Calculated properties

Sc₄Rh₈Zn₂InGe (C2/m) by PBEsol -> ΔHf -0.84 eV per atom
V₃RuTe₆ (R-3) by HSE06 (remark: not the ground state) -> ΔHf -0.62 eV per atom
LiCN₄H₂O (P-1) by r2SCAN+D3(BJ) -> ΔHf -0.48 eV per atom
AgSnBi (R-3m) by r2SCAN -> ΔHf 0.08 eV per atom
K₂SiAs₂ (Ibam) by r2SCAN -> ΔHf -0.59 eV per atom
Pd₆AgGa₂ (Fmmm) by r2SCAN -> ΔHf -0.41 eV per atom
Ga₅Sb₂AsSe₃ (Pmm2) by LDA (remark: doubtful: it includes the strain energy of another functional's geometry) -> ΔHf -0.31 eV per atom
rock salt SrS (Fm-3m) by PET-OMat-S (machine-learned potential) -> ΔHf -2.16 eV per atom; vs expt.: formation enthalpy -472.4 kJ/mol (298 K)